First-principles data

## Si/Pt(100) (single adatom)
r²SCAN+rVV10 results
shortest adatom–Pt bond length at the saddle point of the hop with the lowest activation energy: 2.24 Å
elevation above the unadsorbed surface's outermost atom at the activated state of the easiest hop: 1.82 Å
q_Bader at the saddle point of the easiest hop: 1.27 e
unsigned Hirshfeld spin moment of the adatom in the transition state for the easiest hop: 0.00 Bohr magnetons